First-principles data

DFT-HSE06 predicts that the (11-20) surface of WMoAl2N4 (P3m1) (6.0 Å film) has a valence band maximum below the vacuum level of 4.34 eV.
rev-vdW-DF2 gives the (110) surface of HgTlLiTe$_2$ (C2/m) (8.6-Å-thick slab) an EA of 3.65 eV.
r²SCAN+D3(BJ)-ATM gives the point defect Sb$_{Se}$ (next to 1 Cu) in CuLa$_2$CsSe$_4$ (Cmcm) (site fraction 1/16) a theoretical widest DOS gap near the Fermi level E$_F$ of 0.660 eV and a theoretical energy separation between the highest filled and lowest empty states of 0.215 eV.
DFT-PBEsol gives the point defect C$_{B}$ (3-fold site) in NiUB$_4$ (I4/mmm) (site fraction 1/32) a substitution energy of 0.86 eV.
mBEEF predicts that the (100) surface of ZrPS (P4/nmm) (8.9 Å film) has a density of states within about 0.2 eV of the Fermi energy of 0.492 states/eV per atom.
DFT-HSE06 predicts that the point defect Ta$_{Nb}$ (site 1 of 3) in V$_2$Nb$_3$C$_2$N$_3$ (P3m1) (site fraction 1/12) has a substitution energy of -0.04 eV.
DFT-PBEsol gives AlCo$_2$Ti$_3$ (P4/mmm) a net magnetization of 0.08 μB/atom.
r²SCAN+D3(BJ) predicts that Ti$_7$C$_3$N$_4$ (R$\bar{3}$m) has a density of states within about 0.4 eV of the Fermi energy of 0.314 states/eV per atom.
SevenNet-0 (machine-learned potential) predicts that ordered In$_{1.5}$Al$_{0.5}$O$_3$ (P$\bar{6}$m2) has a G$_{Hill}$ of 53.78 GPa, a Young's modulus (Voigt–Reuss–Hill average) of 145.1 GPa, an elastic stiffness c11 of 238.2 GPa, an elastic stiffness c12 of 155.2 GPa, an elastic stiffness c13 of 108.8 GPa and an elastic stiffness c33 of 229.3 GPa.
HISS predicts that the neutral point defect V$_{Se}$ (site 2 of 10) in MoNb$_2$Ta$_2$Se$_{10}$ (R3m) (periodic cell with 45 atoms) has a density of states within about 0.4 eV of the Fermi energy of 0.412 states/eV per atom.
DFT-HSE06 predicts that NaLiMnBr4 (I-4) has a bulk modulus B of 8 GPa.
DFT-HSE06 predicts that ordered W$_{0.25}$Mo$_{0.75}$S$_{1.5}$Se$_{0.5}$ (Imm2) has a theoretical widest DOS gap near the Fermi level E$_F$ of 1.179 eV and a theoretical energy separation between the highest filled and lowest empty states of 1.179 eV.
DFT-r2SCAN predicts that a neutral Cd vacancy (site 1 of 2) in Cd2Zn4SeTe5 (P3m1) (36-atom cell) (remark: doubtful: the moment doesn't fit the electron count, so bands are partly filled on this k-mesh) has a total magnetization of the cell of 0.627 μ_B and a maximum site-projected spin moment of 0.087 μ_B.
DFT-PBEsol gives a (100) film of ZrAgAl (about 11 Å thick, with Zn for the outermost Ag) a density of states within about 0.2 eV of the Fermi energy of 0.581 states/eV per atom.
PBE0-1/3 predicts that β-zinc molybdate has a theoretical widest DOS gap near the Fermi level E$_F$ of 5.283 eV and a theoretical energy separation between the highest filled and lowest empty states of 5.283 eV. In experiments on ZnMoO4 (P2/c), the band gap is 3.22 eV (wolframite).
PBEsol+DMFT gives the point defect Sn$_{Ga}$ in GaV$_2$Ta (P4/mmm) (dopant: Sn, 25%) a largest lasting magnetic moment of any d shell in the paramagnetic regime of 0.276 μ_B and a maximum instantaneous local moment of a d shell of 1.931 μ_B.
DFT-r2SCAN gives the neutral point defect Ga$_{In}$ (site 1 of 2) in ordered In$_{0.5}$Ga$_{0.125}$Al$_{0.375}$Sb (R3m) (periodic cell with 32 atoms) an average outward breathing displacement of the defect's nearest neighbours of -0.118 angstrom and a largest displacement of a host atom of 0.140 angstrom.
BEEF-vdW predicts that a neutral W-on-Co antisite (next to 2 Co, 6 Rh, 2 Ti and 2 W) in TiWRh3Co3 (P-4m2) (32-atom cell) has a density of states within about 0.4 eV of the Fermi energy of 0.848 states/eV per atom.
DFT-PBEsol predicts that AlZn$_2$Ti$_5$ (I4/mmm) (remark: doubtful: it relaxed to a cell whose proportions differ from the given one's by over 8%) has a density of states within about 0.4 eV of the Fermi energy of 1.007 states/eV per atom.
DFT-HSE06 gives the neutral point defect V$_{Sc}$ (site 2 of 2) in Sc$_3$Te$_4$ (Cmmm) (Sc-rich limit, 28-atom supercell) (remark: doubtful: it includes the strain energy of another functional's geometry) an E$_{form}$ of 1.22 eV.
DFT-PBEsol gives the point defect Mn$_{Sb}$ in Y$_8$Sb$_3$Te$_4$S (R$\bar{3}$m) (site fraction 1/6) a density of states within about 0.4 eV of the Fermi energy of 0.538 states/eV per atom.
DFT-r2SCAN predicts that the neutral point defect V$_{O}$ (site 1 of 2) in MoSr$_3$O$_6$ (R$\bar{3}$) (periodic cell with 40 atoms) (remark: doubtful: two programs disagree under PBEsol) has a maximum site-projected spin moment of 0.537 μ_B.
DFT-PBEsol predicts that the (110) surface of strontium stannate (Cmcm) (9.2-Å-thick slab) has an EA of 3.36 eV.
EAM (force field) gives WPd7 (I4/mmm) a G$_{Hill}$ of 38.54 GPa, a Young's modulus (Voigt–Reuss–Hill average) of 107.7 GPa, an elastic stiffness c11 of 198.6 GPa, an elastic stiffness c12 of 156.0 GPa, an elastic stiffness c13 of 164.8 GPa and an elastic stiffness c33 of 199.3 GPa.